DFT results

| Formula | Space group | System | Functional | Remark | Result |
|---|---|---|---|---|---|
| Y₆Bi₁₇CrO₃₆ | P1, #1 | - | r2SCAN | the magnetic order is undecided | net magnetic moment 0.05 μB per atom |
| Ca₈Pt₆SbBF₄₈ | R-3, #148 | spin-unpolarized | r2SCAN0 | - | computed band gap 6.28 eV |